{"formula": "a free-standing (111) film of 8 cation layers cut from polar orthorhombic (Pca21) HfO2", "case": "polar axis c, with 4 × (O replaced by 2 F) on each face per 45 Å² cell", "xc": "r²SCAN+rVV10", "remark": "not checked against measurements; includes the effect of the field from its faces' net charge", "excess normal force per unit width per face along the 7.11 Å cell edge (positive in tension) [N/m]": -0.76, "excess stress per surface transverse to the 7.11 Å cell edge (positive values tensile) [N/m]": 0.69, "absolute excess shear stress per surface along the 7.11 Å lattice vector [N/m]": 0.54}